| Compound | Symmetry | Theory | ΔH_mix relative to Cd4Se2STe (Pmm2) and Zn4Se2STe (Pmm2) [meV atom⁻¹] |
|---|---|---|---|
| Cd2SSe2TeZn2 | Pmm2 | r2SCAN meta-GGA | 19.14 |